{"compound": "Hg2MgZn3S6", "space_group": "Cm", "method": "PBEsol", "heat of formation [eV/atom]": -0.69}
{"compound": "hexagonal YZnAs", "space_group": "P-6m2", "method": "optB88-vdW", "heat of formation [eV/atom]": -0.73}
{"compound": "rhombohedral Ag5In", "space_group": "R32", "method": "LDA", "remark": "doubtful: it includes the strain energy of another functional's geometry", "heat of formation [eV/atom]": -0.03}
{"compound": "orthorhombic Ca2CdTe2S", "space_group": "Immm", "method": "PBEsol", "heat of formation [eV/atom]": -1.30}